Simulation summary

According to OFR2, D03 Mg3Tb has a magnetic moment of 1.44 μB per atom. According to DFT (PBEsol), AlCoIn2Ir2Ti3 (Amm2) has a magnetic moment of 0.03 μB per atom.